DFT results

Q: What does r2SCAN ΔSCF on r2SCAN+rVV10 geometries give for a Cl atom (bonded to 2 Zn of the surface) of reacted HCl (split into Cl (on Zn) and H (on O)) on pristine surface of amorphous InGaZnO4 (surface coverage 0.86 nm⁻²) (remark: its lab check passed, but had no case like this; one small patch, and a learned potential made the glass; other products may be lower)?
A: The binding energy Eb of the chlorine 2p3/2 level with respect to the vacuum level of the surface without adsorbates (calibrated to one measured line) is 204.56 eV.

Task: estimate the ωB97M-V//ωB97X-D3(BJ) result for Ru–H bond scission on electron attachment to gas-phase RuH giving Ru⁻ and neutral H (remark: not checked against measurements; an atom's spin-orbit lowering may be too small).
Answer: 0 K thermochemical threshold energy 1.79 eV

Task: estimate the DD-RSH-CAM result for a W(i) center in monoclinic ScAl7N8 [Cm, monoclinic] (alloy with ordered site occupancies) (remark: a lower state may be missing; this method missed its lab check on levels).
Answer: zero-phonon line (ZPL) for electron capture at q = +3 3.15 eV, reorganization energy for electron capture by the q = +3 defect 0.51 eV, average phonon energy for electron capture in charge state +3 89 meV, classical barrier for electron capture by multiphonon emission at a center of charge +3 3.42 eV, luminescence band maximum for radiative capture of an electron by the defect with charge +3 2.64 eV and emission FWHM at 300 K for electron capture in charge state +3 0.52 eV

Q: What does r2SCAN on HSE06 geometries give for a Pd(Si)-H(i) pair in Si (charge 0, spin 1/2, about C1 symmetry, nucleus: Si with 4 Si at 2.35 to 2.36 Å, 3.83 Å from the atom with the most spin)?
A: The spin density integrated over the atom's Voronoi cell is 0.029 electrons.

Q: What does DFT-r2SCAN give for LuPt2B [P6222] (r2SCAN structure)?
A: The mean Fermi velocity vF is 3.33 ×10⁵ m/s.

Task: estimate the r2SCAN+rVV10 result for AbA-BcB-CaC-AbA-BcB stacked WS2 with layer number N = 5 (anion positions in capital letters, lowest atomic plane first).
Answer: interplanar spacing across the van der Waals gap between layers 1 and 2 from the bottom 3.131 Å, interplanar spacing across the van der Waals gap between layers 2 and 3 from the bottom 3.120 Å, interplanar spacing across the van der Waals gap between layers 3 and 4 from the bottom 3.120 Å and interplanar spacing across the van der Waals gap between layers 4 and 5 from the bottom 3.131 Å

Task: estimate the ωB97M-V//ωB97X-D3(BJ) result for gaseous Al(SH)2 (name: bis(sulfanyl)aluminium) (remark: not checked against measurements).
Answer: vertical IE 7.90 eV, IP_ad 7.04 eV, EA_vert 1.60 eV, adiabatic electron affinity EA_ad 2.07 eV and vertical electron detachment energy of the anion 2.39 eV

Q: What does r2SCAN+rVV10 give for a Pca2_1 HfO2 (001) slab in vacuum (4 cation layers) (polar direction c, 26 Å² surface cell with 1 H⁺ attached to the negative face and 1 OH⁻ to the positive face) (remark: not checked against measurements)?
A: The effective CN in cation plane 1, counted from the surface toward which the polarization points is 5.5, the effective CN in cation plane 2, counted from the surface toward which the polarization points is 6.8, the effective CN in cation plane 3, counted from the surface toward which the polarization points is 6.6 and the effective CN in cation plane 4, counted from the surface toward which the polarization points is 5.8.